We ran DFT-r2SCAN on the 193Ir Mössbauer spectrum of CoRuIr3 (C2/m) and found that its average isomer shift relative to Ir metal is 0.44 mm/s.